{"formula": "NaInAl2Br8", "sg": "P-3m1", "xc": "r²SCAN+rVV10", "distance to the next valence band [eV]": 0.71}
{"formula": "InPS4", "sg": "P-42c", "xc": "r²SCAN+rVV10", "distance to the next valence band [eV]": 0.18}
{"formula": "Tl2CeCu2Se4", "sg": "C2/m", "xc": "r²SCAN+rVV10", "distance to the next valence band [eV]": 0.24}
{"formula": "RbK2Mg2F7", "sg": "I4/mmm", "xc": "DFT (r2SCAN)", "distance to the next valence band [eV]": 0.00}